At the WC level, Cd9Hg6Te2Se13 (Cm) (far pair) (remark: doubtful: it includes the strain energy of another functional's geometry) shows an E_int of the pair (< 0 for attraction) of -0.118 eV.
According to BEEF-vdW, the (11-20) face of AgCu2Pt (R-3m, #166) (4.1 Å thick film) (remark: doubtful: it includes the strain energy of another functional's geometry) has an E_surf of 1.37 J/m^2.
According to PBEsol, a neutral Cr-on-In antisite (CrIn) in a sheet of CrInS3 (cell size N_atoms = 20) (remark: doubtful) has an electron affinity of 5.52 eV.
According to r2SCAN+SOC, a neutral Ga vacancy (5-fold site) in BaAu2Ga2 (P4/nmm) (40-atom cell, from the pure elements) (remark: doubtful: it includes the strain energy of another functional's geometry) has a ΔEf of 0.95 eV.
At the PBEsol level, Cd substituting for Mg (CdMg) in CaInMgSc (F-43m, #216) (substitution level 1/8) shows an energy of substitution of -0.50 eV.
According to HSE06, Pb substituting for Cd (PbCd) in orthorhombic cadmium stannate (substitution level 1/8) has a calculated maximum gap around the Fermi energy of 1.797 eV and a calculated E_LUMO − E_HOMO of 1.797 eV.
According to r²SCAN, Na substituting for Ba (NaBa) (8-fold site) in Ba3O7Sn2 (P2/m, #10) (substitution level 1/6) (remark: doubtful: the result may have an error that comes from the set-up or the analysis) has an average distance from the dopant site to its 8 nearest neighbors of 2.693 Å.
According to WC, the (110) face of Sc8Y (I4/mmm, #139) (20.7 Å thick film) has a work function Φ of 2.24 eV.
At the HSE06 level, a neutral Ag-on-Al antisite (AgAl) (site 2 of 3) in Ag3Al4AuSr2 (P-4m2, #115) (pure-element reservoirs, 30-atom supercell) (remark: doubtful: it includes the strain energy of another functional's geometry) shows a ΔEf of 0.39 eV.
At the HSEsol level, the (010) surface of GaAl2AsSb2 (Cm) (4.2 Å film) shows an electron affinity of 3.56 eV.
At the BLYP level, Pt substituting for Ru (PtRu) in BGa2Ru2Y (P4/mmm, #123) (substitution level 1/8) shows an electronic DOS in a window of about ±0.4 eV centered on the Fermi energy of 0.382 states/eV per atom.
According to PBEsol, Au6Ba2InTl5 (Pm, #6) has an electronic DOS in a window of about ±0.4 eV centered on the Fermi energy of 0.394 states/eV per atom, a frequency of the highest optical mode at Γ in the computed cell of 138.2 1/cm and a mixing energy relative to BaAu3In3 and BaAu3Tl3 in the Pmmn structure of 1.484 meV per atom.